Simulation summary

cubic Ag2O was studied in PBEsol, where its minimum optical phonon frequency ω_min at the Γ point (imaginary modes negative) equals 42.69 cm⁻¹.
Within MACE-MPA-0 (machine-learned potential), Nb6PtAl (Pm-3) is found to have a minimum optical phonon frequency ω_min at the Γ point (imaginary modes negative) of 67.85 cm⁻¹.
Ta2O5 (Pmmn) (ε_biax = +2.25% in the (001) plane, all other strains zero) was studied in PET-OMat-S (machine-learned potential), where its minimum optical phonon frequency ω_min at the Γ point (imaginary modes negative) equals -63.53 cm⁻¹.
Within r2SCAN, ThAl2 (P6/mmm) (uniaxial strain ∥ [0001]: -1.2%) is found to have a minimum optical phonon frequency ω_min at the Γ point (imaginary modes negative) of 153.7 cm⁻¹.
LaRhSi3 (I4mm) ([100]–[001] shear strain: +1.2%) was studied in r2SCAN, where its minimum optical phonon frequency ω_min at the Γ point (imaginary modes negative) equals 128.3 cm⁻¹.
Sr2SnTiO6 (I4/m) (ε_biax = -1.5% in the (100) plane, all other strains zero) was studied in PBEsol, where its minimum optical phonon frequency ω_min at the Γ point (imaginary modes negative) equals -66.40 cm⁻¹, its average high-frequency dielectric constant equals 4.929 and its isotropically averaged refractive index n(λ → ∞) equals 2.220.
defect chalcopyrite CdIn2Te4 was studied in PBEsol, where its minimum optical phonon frequency ω_min at the Γ point (imaginary modes negative) equals 45.19 cm⁻¹.
vacancy-ordered double perovskite Cs2SnCl6 ((001) plane strained biaxially by -2%) was studied in PET-OMAD-S+D3(BJ) (machine-learned potential), where its minimum optical phonon frequency ω_min at the Γ point (imaginary modes negative) equals 54.09 cm⁻¹.